We ran HSE06 on r²SCAN geometries on an In atom (bonded to 5 O at 2.10 to 2.15 Å) in InGaZnO4 (amorphous, low density, 4.75 g/cm³) (quenched sample no. 7, free of defects) (remark: such values missed their lab check, which had only other elements; a learned potential made the glass) and found that its quadrupole coupling constant C_Q of ¹¹⁵In is 288 MHz.
When a Si dangling bond (backed by three Si, a centre of the Pb family) near the interface of Si2N2O on Si(001) (0.9 Å into the Si from interface 1) is calculated with TASK (remark: one site in one model; the same calculation in HSE06 failed its lab check), the (0/-1) charge transition level above the Si VBM is 0.98 eV.
We ran RPBE + transition-state theory with r²SCAN vibrations on a silicon interstitial (Si_i) in TiSi2 (titanium disilicide) (Fddd, no. 70) (a < b < c axis setting) (remark: the same calculation in r2SCAN missed its lab check on diffusion in compounds) and found that its lg D of the migrating defect in the [010] direction (b axis), D in cm² s⁻¹, 300 °C is -5.2.
We ran r²SCAN+rVV10 on CHF3 adsorbate on a fluorinated α-Al2O3(0001) slab, 15.3 bridging F atoms/nm² (molecular adsorption, coverage 0.73 nm⁻²) and found that its shortest non-bonded adsorbate H to surface F distance is 2.44 angstrom, its largest-magnitude change in C-F bond length on adsorption (signed) is 0.004 angstrom and its largest-magnitude change in C-H bond length on adsorption (signed) is -0.002 angstrom.
When an adlayer of atomic Zr on Si-terminated ZrSi2(021) (axes c < a < b) (0.92 nm² cell) is calculated with RPBE//rev-vdW-DF2 (remark: not checked against measurements; lies above a mixture of thinner and denser layers in rev-vdW-DF2), the average formation energy per adsorbate with respect to solid Zr, 3.3 adsorbates/nm² is -0.14 eV, the average formation energy per adsorbate with respect to solid Zr, 5.5 adsorbates/nm² is -0.10 eV, the average formation energy per adsorbate with respect to solid Zr, 6.6 adsorbates/nm² is -0.13 eV, the average formation energy per adsorbate with respect to solid Zr, 8.7 adsorbates/nm² is -0.20 eV and the average formation energy per adsorbate with respect to solid Zr, 10.9 adsorbates/nm² is -0.13 eV.
When an isolated pair of neutral Co and Cu atoms (lowest electronic state found, spin-unrestricted) is calculated with scalar-relativistic r²SCAN (remark: spin-contaminated, so the true ground state's may differ), the number of spin-up minus spin-down electrons with the atoms 0.8 Å apart is 2, the number of spin-up minus spin-down electrons with the atoms 1 Å apart is 0.00 and the number of spin-up minus spin-down electrons with the atoms 1.1 Å apart is 0.00.
We ran r²SCAN+rVV10 on In/Ta co-doped orthorhombic Pbcn HfO2 with 12.5% In and 12.5% Ta on the cation sites (cell and ions relaxed to zero stress, single Hf24In4Ta4O64 SQS cell) (remark: not checked against measurements) and found that its minimum pseudocubic lattice parameter is 4.880 angstrom, its intermediate pseudocubic lattice parameter is 5.202 angstrom and its max(apc, bpc, cpc) is 5.726 angstrom.
We ran transition-state theory on HSE06-D3(BJ)//r²SCAN+rVV10 on the reaction MoO2Cl2 → MoO2Cl* + Cl* at a full inhibitor layer of butanethiol (bound by BuSH + OH* → C4H9S* + H2O; 3.3 per nm²) on amorphous HfO2 with 6.7 OH per 100 Å² of surface (in-plane cell area 1.19 nm², pressure of the gas 10 Pa) (remark: not checked against measurements; from a constrained structure, not a true saddle; one patch of a glass that a learned potential made; with estimated vibrations) and found that its log10 k_fwd (k_fwd in s⁻¹, adsorbed reactant) at 400 °C is 8.9.
We ran PBE0-D3(BJ)//ωB97X-D3(BJ) on the gas-phase dissociation RuCp(allyl) → RuCp + allyl (remark: not checked against measurements) and found that its BDE(0 K) is 3.80 eV.
When an isolated pair of neutral H and La atoms (lowest electronic state found, relative to the separate atoms) is calculated with scalar-relativistic LDA (remark: not checked against measurements), the energy relative to the separated atoms at R = 1.2 Å is 3.404 eV, the energy relative to the separated atoms at R = 1.3 Å is 1.122 eV, the energy relative to the separated atoms at R = 1.4 Å is -0.438 eV, the energy relative to the separated atoms at R = 1.5 Å is -1.504 eV and the energy relative to the separated atoms at R = 1.6 Å is -2.222 eV.
We ran PBEsol on rescaled r²SCAN geometries on a freestanding [001]-oriented nanowire, 0.57 nm in diameter, of NiSi (nickel monosilicide) (Pnma, no. 62) (12 atoms/cell, cell formula Ni6Si6) (remark: partly reconstructed from the ideal cut; functionals differ widely on its moments; its moments gain little, and may vanish with more k-points) and found that its maximum magnetic moment per atomic site is 0.00 μ_B.
We ran r²SCAN + Boltzmann transport with a constant relaxation time on Ba3Sn5 (Cmcm, no. 63) (after r2SCAN structural relaxation, unit cell with b < a < c) (remark: this method missed its lab check on Hall coefficients for a constant mean free path) and found that its ordinary Hall coefficient for B ∥ a and ωcτ ≪ 1 at 295 K (RH < 0 for electrons) is 9.11 ×10⁻¹⁰ m³/C, its low-field Hall coefficient R0 for H ∥ b at T = 295 K is 11.9 ×10⁻¹⁰ m³/C, its RH (ordinary, B → 0, B ∥ c, T = 295 K, negative if electron-like) is -4.58 ×10⁻¹⁰ m³/C and its directionally averaged low-field Hall coefficient R0 at T = 295 K is 5.47 ×10⁻¹⁰ m³/C.
When a fluorine interstitial defect (F_i) in cubic boron arsenide (charge state -1, free-carrier scattering neglected, defect concentration 1 × 10²⁰ cm⁻³) is calculated with r²SCAN + T-matrix and Boltzmann transport (remark: this method missed its lab check on dopants that give free carriers), the defect contribution to the mean phonon scattering rate at 1.5 THz is 0.14 ns⁻¹, the defect contribution to the mean phonon scattering rate at 2 THz is 0.48 ns⁻¹, the defect contribution to the mean phonon scattering rate at 3 THz is 3.2 ns⁻¹, the defect contribution to the mean phonon scattering rate at 4 THz is 18 ns⁻¹, the defect contribution to the mean phonon scattering rate at 6 THz is 23 ns⁻¹ and the defect contribution to the mean phonon scattering rate at 8 THz is 14 ns⁻¹.
When gaseous Re(O)H (name: hydridooxorhenium) is calculated with ωB97M-V//ωB97X-D3(BJ) (remark: the singlet is spin-contaminated, so the true gap is probably about twice this; a ground state's spin is unsure), the Eel(S = 0) − Eel(S = 1) is 0.23 eV.
We ran DFT (r2SCAN) on a vacancy of Sn in rutile SnO2 (P42/mnm) (charge -4) (remark: such values missed their lab check) and found that its initial-state O 1s core-level binding-energy shift relative to the perfect crystal, averaged over 2 atoms 2.1 Å from the defect center is -2.66 eV and its initial-state O 1s core-level binding-energy shift relative to the perfect crystal, averaged over 4 atoms 2.2 Å from the defect center is -3.00 eV.
We ran LAK on r²SCAN geometries on an O atom (bonded to 2 In, 1 Ga and 1 Zn; 3.57 Å from the defect) at interstitial H (charge -1; as a hydroxyl; nearest metals In at 2.4 Å, In at 2.5 Å, Ga at 2.9 Å, Ga at 2.9 Å and In at 3.1 Å) in amorphous phase of In-Ga-Zn-O with 4:2:3 cation stoichiometry (remark: such values missed their lab check; a learned potential made the glass; it may ionize in a larger cell; metals trap two of the electrons, and in HSE06 such forms are almost never as stable as charge +1; includes a lasting rearrangement of the glass) and found that its nuclear quadrupole coupling constant C_Q of ¹⁷O is 3.15 MHz.
When a C atom (in C6H15HfN2; bonded to 2 H, N and C) of the adsorbed product of the step O-Hf(NEtMe)3* → O-Hf(NEtMe)(NMeCHMe)* + HNEtMe (earlier: Hf(NEtMe)4 binds at O-H and loses NEtMe as HNEtMe) on α-cristobalite SiO2(101) surface with 4.9 single silanol groups per nm² (θ = 0.61 nm⁻²) is calculated with PBEsol ΔSCF on r²SCAN+rVV10 geometries (remark: its lab check passed, but had no case like this; the product may have lower forms), the carbon 1s ionisation energy referred to the adsorbate-free surface's vacuum level after calibration against a single measured line is 290.80 eV.
We ran DFT (PBEsol) on Mg-substituted m-phase Hf0.5Zr0.5O2 (P21/c) with a Mg cation fraction of 3.12% and a compensating O-vacancy fraction of 1.56% (epitaxially strained to the (001) plane of the polar phase at +3% biaxial strain, in its own lowest-energy orientation, single Zr16Hf15MgO63 SQS) (remark: not checked against measurements) and found that its calculated band gap (counting any defect levels) is 3.74 eV.
When gaseous ReF3⁻ (quartet, anion of: rhenium trifluoride) is calculated with ωB97X-D3(BJ), the Re Hirshfeld charge is -0.01 e, the Hirshfeld q_min(F) is -0.33 e, the highest net charge on an individual fluorine atom from Hirshfeld population analysis is -0.32 e, the Hirshfeld spin on Re is 2.67, the lowest spin population on an individual fluorine atom from Hirshfeld analysis is 0.08 and the highest Hirshfeld atomic spin density on any F atom is 0.12.
We ran BEEF-vdW on rev-vdW-DF2 geometries on an ordered monolayer of the sulfonic acid C18H38O3S (R-SO3H → RSO3* + H*, R = octadecyl, H* on a surface anion) on pristine Cu2O(111) (1-molecule cell, 3.23 molecules/nm²) (remark: not checked against measurements; a non-stoichiometric surface may be more stable; includes a rearrangement of the surface) and found that its reaction energy per molecule relative to the uncoated surface and gas-phase molecules (negative = favorable) is -3.10 eV.
When Nb,N-codoped monoclinic ZrO2 (P21/c) with Nb on 3.12% of cation sites and N on 1.56% of anion sites (cell and ions relaxed to zero stress, single Zr31NbO63N SQS cell) is calculated with r²SCAN+rVV10 (remark: not checked against measurements), the ⟨ε∞⟩ is 5.00.
We ran PBE0-D3(BJ)//ωB97X-D3(BJ) on the product complex of the gas-phase silylation IrCp(CO)2 + SiH4 → Ir(SiH3)(CO)2 + CpH (2S+1 = 1) (remark: not checked against measurements) and found that its relative enthalpy ΔH at 298 K (isolated reactants taken as zero) is -39.0 kJ/mol.
We ran DFT (r2SCAN) on wurtzite-structure AlN containing 16.7 at.% zinc and 16.7 at.% zirconium relative to total cations ((0001) film, +1% biaxial strain, one Al32Zn8Zr8N48 SQS) (remark: the same calculation in r2SCAN+rVV10 missed its lab check) and found that its electromechanical coupling coefficient k_t² is 14.4 %.
When an O atom (bonded to 3 In and 1 Zn; 3.20 Å from the defect) at interstitial H (charge +1; as a hydroxyl; nearest metals In at 2.6 Å, In at 2.7 Å, Zn at 2.7 Å, Zn at 2.8 Å and Zn at 3.0 Å) in amorphous phase of In-Ga-Zn-O with 2:1:2 cation stoichiometry is calculated with DFT (r2SCAN) (remark: such values missed their lab check; a learned potential made the glass), the nuclear quadrupole coupling constant C_Q of ¹⁷O is 3.20 MHz and the EFG tensor asymmetry is 0.34.